DFT results

zincblende GaP, molybdenum dopant on a gallium site, 1 in 16 by r2SCAN meta-GGA → cell length a 5.457 Å, mean dopant–neighbour distance over the 4 closest atoms 2.351 Å, volume change per atom 0.328 %
Al2Se3, (110) film, about 7 Å thick, with Te for the outermost Se by mBEEF → E_vac − E_VBM 6.17 eV